Computed values

Within r²SCAN+rVV10//rev-vdW-DF2, the MoBr2 + H → MoBr + HBr reaction with all species adsorbed on Mo(110) (remark: the same calculation in rev-vdW-DF2 missed its lab check; probably too high; only an estimate, as no saddle converged; the top lies below the separated reactants or products) is found to have an activation barrier from the separately adsorbed reactants of 2.31 eV.
the reaction Ru(C6H6)* + O* → Ru* + cyclo[CH(O)CHCHCHCHCH]* on Ru(10-15) was studied in optB88-vdW//rev-vdW-DF2 (remark: the same calculation in rev-vdW-DF2 missed its lab check; the saddle is only one stage's, and another may be higher; DFT didn't follow the whole path), where its activation barrier from the separately adsorbed reactants equals 2.32 eV.